Simulation summary

HSE06 at r2SCAN's lattice run on corundum (alumina), complex formed by Cu in an interstitial position and O-site N, defect charge 0, C1 point symmetry finished: interatomic distance d_N–Al from the defect N, averaged over 2 adjacent Al atoms = 1.866 Å